Computed values

tetragonal MoCu3 [No. 123] by GGA-PBEsol (remark: doubtful) => phonon contribution to the c-axis resistivity at 300 K 17.23 uOhm cm
SrPdP [P63/mmc] by r²SCAN (remark: doubtful) => phonon contribution to the c-axis resistivity at 300 K 796.7 uOhm cm
T′-La2CuO4 [I4/mmm], -2% biaxial strain in the (001) plane by r²SCAN (remark: doubtful) => phonon contribution to the c-axis resistivity at 300 K 40850 uOhm cm
trigonal WV3N4 [No. 156] by r²SCAN => phonon contribution to the c-axis resistivity at 300 K 136.2 uOhm cm, electron-phonon coupling strength λ 0.901
hexagonal Sc4AlGaN2 [No. 187], constrained to the Sc4InGaN2 lattice by GGA-PBEsol (remark: doubtful) => phonon contribution to the c-axis resistivity at 300 K 189.0 uOhm cm
hexagonal Zr4C2SbS [No. 187] by r²SCAN (remark: doubtful) => phonon contribution to the c-axis resistivity at 300 K 88.83 uOhm cm
Ta4VCN4 [P3m1] by GGA-PBEsol (remark: doubtful) => phonon contribution to the c-axis resistivity at 300 K 254.6 uOhm cm
hexagonal Hf4SnC2Se [No. 187] by GGA-PBEsol (remark: doubtful) => phonon contribution to the c-axis resistivity at 300 K 54.20 uOhm cm
hexagonal HfScB4 [No. 191] by GGA-PBEsol (remark: doubtful: two programs disagree under PBEsol) => phonon contribution to the c-axis resistivity at 300 K 7.588 uOhm cm
hexagonal Hf2Ta2Al3 [No. 191] by GGA-PBEsol (remark: doubtful: two programs disagree under PBEsol) => phonon contribution to the c-axis resistivity at 300 K 36.17 uOhm cm, electron-phonon coupling strength λ 0.568
trigonal Ta3Nb2CN4 [No. 156] by GGA-PBEsol (remark: doubtful) => phonon contribution to the c-axis resistivity at 300 K 108.8 uOhm cm
hexagonal Mg4IrPtSi2 [No. 187], constrained to the Mg4IrPtAl2 lattice by GGA-PBEsol (remark: doubtful) => phonon contribution to the c-axis resistivity at 300 K 332.7 uOhm cm
Sr2NiCuAs2 [P-6m2] by GGA-PBEsol (remark: doubtful) => phonon contribution to the c-axis resistivity at 300 K 619.8 uOhm cm